* AgCaGe2Si [No. 107]: DFT-LDA (remark: doubtful: it includes the strain energy of another functional's geometry) formation enthalpy -0.27 eV per atom
* BIr6Y2 [No. 225]: SevenNet-l3i5 (machine-learned potential) formation enthalpy -0.62 eV per atom
* Bi2Hf [No. 129]: SevenNet-l3i5 (machine-learned potential) (remark: without LO-TO splitting) highest phonon wavenumber at q = 0 (without LO–TO splitting) 103 cm⁻¹
* Ag2Au2O4PbSn [No. 5], under biaxial strain of -1% in the (001) plane: r2SCAN meta-GGA d_max from O to its first coordination shell 2.327 angstrom
* CGeSi2 [No. 186]: r2SCAN meta-GGA calculated energy gap 0.00 eV
* As2O2Se2Sr2Te [No. 12]: r2SCAN meta-GGA mh* (harmonic average over directions) 0.264 m_e, maximum phonon frequency at Γ (simulation cell) 694.7 cm⁻¹
* AlGa2N2P [No. 156], under biaxial strain of +1% in the (11-20) plane: DFT (PBEsol) cell volume per atom 13.9 Å^3/atom
* In2Te [No. 166], at 2 GPa: HISS+SOC cell volume per atom 28.9 Å^3/atom
* Mg2PtSn [No. 123]: PET-MAD-S 1.6 (machine-learned potential) B0 61 GPa
* Hf3NbCN3 [Pmmm]: DFT-LDA cell volume per atom 11.1 Å^3/atom
* AuCl3Pb [No. 6]: optB86b-vdW CBM effective mass 0.97 m_e
* Al4As2NSb [No. 82]: HISS+SOC calculated Eg (direct) 1.030 eV
* Cu4LaPd [No. 65]: MACE-MPA-0 (machine-learned potential) B0 99 GPa
* LaScO2 [R-3m]: r2SCAN meta-GGA stiffness matrix element C44 46.98 GPa, Poisson's ratio νH in the Hill approximation 0.313, longitudinal sound velocity vl (polycrystalline) 6.005 km s⁻¹, vt (polycrystal) 3.135 km s⁻¹, Debye temperature from elastic wave velocities 387.6 K
* CsK2Cl3 [P-3m1]: WC formation enthalpy -2.18 eV per atom
* AgAuNi10 [C2/m]: EAM (force field) B0 143 GPa
* Lu2O2Te [No. 164], under biaxial strain of -1% in the (10-10) plane: r2SCAN+D4 cell volume per atom 17.5 Å^3/atom
* GeRuSn [No. 216]: r2SCAN meta-GGA formation enthalpy 0.05 eV per atom
* As2Li3Y [No. 12]: rSCAN calculated energy gap 0.42 eV
* AgNbNi4 [No. 216]: HSE06 hybrid DFT formation enthalpy -0.01 eV per atom
* cubic trilithium antimonide: DFT (PBEsol) cell length a 6.491 angstrom, crystal density 3.463 g/cc, mean nearest-neighbour distance 2.811 angstrom, mean interatomic distance between antimony and its 8 nearest neighbouring atoms 2.811 angstrom; vs experiment: a = 6.56 Å (β, cubic), density 3.29 g/cm³ (β)
* MgPo [F-43m]: DFT (PBEsol) (remark: without LO-TO splitting) highest phonon wavenumber at q = 0 (without LO–TO splitting) 217 cm⁻¹
* Se3Sn5Te2 [No. 12]: HSEsol calculated energy gap 0.00 eV
* Al2As4In3Sb [No. 44]: HSE06 hybrid DFT formation enthalpy -0.39 eV per atom